First-principles data

| Formula | Symmetry | Case | Functional | Remark | Result |
|---|---|---|---|---|---|
| Nb$_3$P | #82 | (101) surface plane, outermost layer a half-occupied layer of Nb, subsurface NbP | r²SCAN | - | work function Φ 3.54 eV |
| AlGaTe$_3$ | #9 | antisite gallium on the aluminum sublattice (GaAl), in the growth environment that most promotes this defect | r2SCAN+rVV10 with HSE06 band edges | - | E$_{form}$ (E$_F$ at midgap) -0.01 eV |
| Sc3RuSi3 | Pnma | (100) surface, ending in Sc over RuSi | r²SCAN | - | direction-averaged surface stress (tensile positive) 1.4 N/m |
| monoclinic GaTe | - | vacancy on the gallium sublattice (VGa), site multiplicity 4, Wyckoff letter i, coordinates 0.26, 0, 0.7 | r2SCAN+rVV10 with HSE06 band edges | - | 0–0 transition energy for hole capture starting from charge state -2 1.26 eV; reorganisation energy λ for hole capture by a centre of charge -2 0.22 eV; mean phonon energy ħω for hole capture at q = -2 11 meV; lower bound to the Huang-Rhys S factor for hole capture at a centre in charge state -2 20.4; classical activation energy for non-radiative capture of a hole by the defect with charge -2 1.22 eV; emission maximum assuming radiative hole capture by a center of charge -2 1.04 eV |
| ordered CdSe$_{0.2}$S$_{0.8}$ | #160 | antisite sulfur on the cadmium sublattice (SCd), 3a site (0, 0, 0.8), most favorable growth conditions for the defect | r2SCAN+rVV10 with HSE06 band edges | further charges may be stable | E$_{form}$ (E$_F$ at midgap) 2.28 eV |
| CoNi$_8$ | #139 | (100) surface plane, outermost layer 3 Ni, subsurface CoNi$_2$ | r²SCAN | - | on-site magnetic moment μ of the outermost Ni atoms 0.95 μB; on-site magnetic moment μ of the outermost Co atoms 2.09 μB |
| Ca$_3$InP$_3$ | #62 | antisite indium on the phosphorus sublattice (InP), 4c position, (x, y, z) = (0.05, 0.25, 0.37) | r2SCAN with HSE06 band edges | - | charge-state transition level (+2/+1) referenced to the VBM 0.06 eV; charge-state transition level (+2/+1) under the CBM 1.62 eV; charge-state transition level (+1/0) referenced to the VBM 0.35 eV; charge-state transition level (+1/0) under the CBM 1.32 eV; charge-state transition level (0/−1) referenced to the VBM 0.66 eV; charge-state transition level (0/−1) under the CBM 1.01 eV |
| BaCaP$_2$Zn | #36 | substitutional oxygen impurity at the phosphorus site (OP), 4a site (0, 0.45, 0.51), most favorable growth conditions for the defect | r2SCAN+rVV10 with HSE06 band edges | - | defect formation energy ΔH$_D$,q (q = +1, E$_F$ = E$_V$) 0.98 eV; defect formation energy ΔH$_D$,q (q = 0, E$_F$ = E$_V$) 2.16 eV; defect formation energy ΔH$_D$,q (q = -1, E$_F$ = E$_V$) 4.06 eV |